Calculations on an In atom (bonded to 5 O; 3.10 Å from the defect) at interstitial H (charge +1; as a hydroxyl; nearest metals In at 2.6 Å, In at 2.6 Å, In at 2.7 Å, In at 3.1 Å and In at 3.3 Å) in amorphous In2O3 with DFT-r2SCAN (remark: such values missed their lab check, which had only other elements; a learned potential made the glass) yield a ¹¹⁵In quadrupolar coupling constant C_Q of 185 MHz and an EFG asymmetry parameter η of 0.49.
With RPBE on rescaled r²SCAN geometries, we obtain for a freestanding 1.13 nm (11-20) film of molybdenum phosphide MoP [P-6m2, No. 187] (7 atomic layers) (remark: functionals differ widely on its moments) a Fermi-level DOS per atom of 0.668 states/(eV atom).
Calculations on a Zn atom (bonded to 3 O; 3.69 Å from the defect) at an O vacancy holding one H (charge -1; as H on metal; the missing O was bonded to 4 Zn; nearest metals Zn at 1.7 Å, Zn at 2.1 Å, Zn at 2.2 Å, Zn at 2.7 Å and Ga at 3.1 Å) in amorphous gallium zinc oxide with an atomic Ga:Zn ratio of 1:5 with LAK on r²SCAN geometries (remark: such values missed their lab check; a learned potential made the glass; it may ionize in a larger cell; metals trap two of the electrons, and in HSE06 such forms are almost never as stable as charge +1) yield a ⁶⁷Zn NMR quadrupolar coupling parameter C_Q of 48.4 MHz.
Calculations on intermetallic RuAl [Pm-3m, No. 221] (in hydrostatic tension) with DFT-r2SCAN (remark: run without spin, though a magnetic state lies lower at the highest stress; past the first instability in r2SCAN) yield a ΔV/V_0 at an average linear strain of 12% of 40.5 %, a ΔV/V_0 at an average linear strain of 14% of 48.2 %, a ΔV/V_0 at an average linear strain of 16% of 56.1 %, a ΔV/V_0 at an average linear strain of 18% of 64.3 % and a ΔV/V_0 at an average linear strain of 20% of 72.8 %.
With PBEsol at r²SCAN's lattice, we obtain for the O_{i}-Se_{Si} associate in Si (charge +1, Cs symmetry, local vibrational mode: the 2nd highest of 2, mostly of atoms other than the defect's O) a harmonic frequency calculated in the 64-atom host supercell with one k-point of 624 1/cm.
With DFT-r2SCAN, we obtain for one added water molecule (whole or as two hydroxyls) in amorphous In-Ga-Zn oxide (In:Ga:Zn = 2:1:3) (charge 0, as two hydroxyls, with O bonded to Zn at 1.97 Å, Zn at 2.08 Å, In at 2.26 Å, and O bonded to Ga at 1.84 Å, Zn at 2.04 Å) (remark: a learned potential made the glass) an ω_max of the defect (harmonic, host fixed) of 3406 1/cm and a Bader charge averaged over those O atoms of -1.29 e.
Calculations on gaseous n-C5H12 (name: pentane) with ωB97M-V//ωB97X-D3(BJ) yield a vertical ionisation energy (VIE) of 11.09 eV and an adiabatic IP of 10.01 eV.
With BEEF-vdW on rescaled rev-vdW-DF2 geometries, we obtain for a single Sn_Si defect 0.4 Å beneath the Si-terminated TaSi2(10-12) surface (remark: the same calculation in rev-vdW-DF2 missed its lab check on pure metals) a substitution energy referenced to solid α-Sn and solid Si of -0.23 eV and an energy change on moving the impurity to this site from an equivalent site 4.2 Å below the surface of -2.10 eV.
Calculations on Pca2₁ ZrO2 with 12.5% Ce on the cation sites (stress-free, one quasi-random Zr28Ce4O64 cell, uniform polarization reversal with the polar and spacer layers swapping roles) with DFT-r2SCAN (remark: not checked against measurements) yield a polarization reversal barrier of 24.6 meV per formula unit, an energy difference between the reversed and initial states at fixed dopant positions of 5.0 meV per formula unit and a P_s along c (ΔP/2) of 45.5 μC/cm².
Calculations on a single interstitial Ru atom in a-Ta2O5 (charge -1, Fermi level at mid-gap, mean over cells' lowest sites) with DD-PBE0 on r²SCAN geometries (remark: not checked against measurements; a learned potential made the glass; charge or spin leaves the guest in some cells) yield an insertion energy relative to an isolated Ru atom of -0.90 eV.
Calculations on SiHF3(ads) → SiF3(ads) + H(ads) on NiSi(010) (Ni/Si termination, b < a < c) with optB88-vdW//rev-vdW-DF2 (remark: the same calculation in rev-vdW-DF2 missed its lab check) yield a forward activation barrier from the adsorbed reactant of 0.02 eV and a saddle-point energy with respect to the gaseous reactant of -0.37 eV.
With HSE06 on r²SCAN geometries, we obtain for an O atom (bonded to 1 In, 1 Ga and 1 Zn at 1.84 to 2.11 Å) in amorphous oxide with a metal composition of In:Ga:Zn = 3:2:1 (defect-free, quenched sample 1) (remark: such values missed their lab check; a learned potential made the glass) an oxygen-17 quadrupolar coupling C_Q of 4.47 MHz.
Calculations on the reaction Mg-O + H2O → Mg-OH + H-O of one molecule with one Mg-O bond in amorphous MgAl2O4 (at one 2.2 Å bond picked as typical, with the attacked Mg bonded to 5 O, and the leaving O to 2 Al and 2 Mg at angles of 90°, 95° and 106° to the bond) with transition-state theory on r²SCAN+rVV10 (remark: not checked against measurements; a learned potential made the glass; other bonds change too; no tunnelling or back reaction) yield a base-10 logarithm of the ZPE-inclusive rate prefactor in s⁻¹ at 25 °C of 13.5, a base-10 logarithm of the ZPE-inclusive rate prefactor in s⁻¹ at 400 °C of 13.3 and a base-10 logarithm of the ZPE-inclusive rate prefactor in s⁻¹ at 900 °C of 13.2.
Calculations on the reaction Hf-O + H2 → Hf-H + H-O of one molecule with one Hf-O bond in HfO2 glass (at one 2 Å bond picked as typical, with the attacked Hf bonded to 5 O, and the leaving O to 4 Hf at angles of 102°, 108° and 123° to the bond, before the molecule comes) with r²SCAN+rVV10 (remark: a learned potential made the glass) yield a q_Bader(attacked Hf) of 2.59 e and a partial charge (Bader) on the leaving O of -1.33 e.
With harmonic transition-state theory on RPBE//rev-vdW-DF2, we obtain for the reaction Ru(C6H6)(chd)* → Ru(C6H6)* + chd* on Ru(0001) precovered with 1.3 chd per nm² (1.59 nm² cell, chd: 1,3-cyclohexadiene) (remark: the search may have missed a lower arrangement of the layer; only an estimate, as no saddle converged; may be too fast, as any rise to the separated fragments isn't counted) a log10 of the reactive sticking probability at 300 °C, assuming no blocking by the layer of -41.8.
Calculations on the process TaCl(NH2)(g) + e⁻ → Ta(NH2)(g) + Cl⁺(g) + 2e⁻ with CCSD(T)//ωB97X-D3(BJ) (remark: not checked against measurements; a ground state's spin is unsure) yield a thermochemical threshold at 0 K of 17.85 eV.